[GGA-PBEsol] B2HfZr (P4/mmm, #123), on the lattice of HfZrC2: density of states within about 0.2 eV of the Fermi level = 0.501 states/eV per atom, mean Fermi velocity = 7.058 10⁵ m/s
[DFT-LDA] Ti2Cr (I4/mmm): density of states within about 0.2 eV of the Fermi level = 1.709 states/eV per atom, mean Fermi velocity = 2.512 10⁵ m/s
[HSE] Ag5Sn2 (P-1, #2), +1.6% biaxial strain in the (010) plane: density of states within about 0.2 eV of the Fermi level = 0.242 states/eV per atom
[GGA-PBEsol] Cr2LaSi2 (I4/mmm, #139), +0.8% uniaxial strain along [110]: density of states within about 0.2 eV of the Fermi level = 0.520 states/eV per atom, largest spin moment on one atom = 2.247 μB, energy relative to the unstrained cell = 0.561 meV/atom, uniaxial stress, positive in tension = 1.290 GPa
[MS-B86bl] AuInNi4 (P-6m2, #187): density of states within about 0.2 eV of the Fermi level = 0.998 states/eV per atom
[GGA-PBEsol] Ti5ZnGa2 (I4/mmm): density of states within about 0.2 eV of the Fermi level = 0.929 states/eV per atom
[r²SCAN] B1 columbium carbide, +1.12% shear strain between [110] and [001] (remark: doubtful: the differences between the cells may be largely numerical noise or rounding): density of states within about 0.2 eV of the Fermi level = 0.353 states/eV per atom, mean Fermi velocity = 8.396 10⁵ m/s
[DFT-LDA] bcc Fe (Im-3m), +2% biaxial strain in the (110) plane: density of states within about 0.2 eV of the Fermi level = 0.986 states/eV per atom, mean Fermi velocity = 4.156 10⁵ m/s, spin polarisation near the Fermi level = 39.28 %, largest spin moment on one atom = 2.045 μB, magnetocrystalline anisotropy (positive for an easy axis) = -0.020 meV/atom, magnetocrystalline anisotropy per volume (positive for an easy axis) = -0.294 MJ/m³; vs expt.: unstrained Fe (bcc, Im-3m): ordered moment = 2.2 μB (for Fe, 0 K, neutron diffraction); unstrained Fe (α, Im-3m): magnetic anisotropy constant = 0.05 MJ/m³ (K1)
[mBEEF] YB6 (yttrium hexaboride) (Pm-3m, #221), +2% uniaxial strain along [111]: density of states within about 0.2 eV of the Fermi level = 0.117 states/eV per atom, energy relative to the unstrained cell = 1.171 meV/atom, uniaxial stress, positive in tension = 1.870 GPa
[MVS] Fe4GaIr2Sn (P-4m2, #115), on the lattice of Fe4Ir2GaGe: density of states within about 0.2 eV of the Fermi level = 0.617 states/eV per atom, spin polarisation near the Fermi level = -44.93 %, largest spin moment on one atom = 3.064 μB
[r²SCAN] CoCuP (F-43m, #216): density of states within about 0.2 eV of the Fermi level = 0.775 states/eV per atom, mean Fermi velocity = 4.666 10⁵ m/s, shear modulus (Hill average) = 61.68 GPa, Young's modulus (Hill average) = 166.2 GPa, elastic constant C11 = 247.5 GPa, elastic constant C12 = 148.0 GPa
[vdW-DF-cx] ε-Au3In, +2.25% biaxial strain in the (001) plane, other dimensions held: density of states within about 0.2 eV of the Fermi level = 0.324 states/eV per atom